Simulation summary

Q: What does r2SCAN with semicore states give for a Zn atom (bonded to 4 O at 1.88 to 2.05 Å) in a-InGaZnO4 (quenched sample no. 4, free of defects) (remark: such values missed their lab check; a learned potential made the glass)?
A: The ⁶⁷Zn C_Q is -23.4 MHz.